Computed values

Si(100)-(2×1), with one Cl on each dimer atom, etch step (*Ge)(*Si)SiCl2 + HCl(g) → (*Si)SiCl3 + *GeH (HCl breaking the Si-Ge back bond; once the site has reacted with 1 Cl2; Ge in place of one of the site's Si neighbours), 1.18 nm² cell by transition-state theory on rev-vdW-DF2//r2SCAN+rVV10 (remark: r2SCAN+rVV10 missed its lab check on barriers; includes the strain of a crowded layer) => log10 of the rate in s⁻¹ at which a free site reacts over the barrier with the gas at 1 Torr, 25 °C -17.9, log10 of the rate in s⁻¹ at which a free site reacts over the barrier with the gas at 1 Torr, 250 °C -9.1, log10 of the rate in s⁻¹ at which a free site reacts over the barrier with the gas at 1 Torr, 600 °C -4.3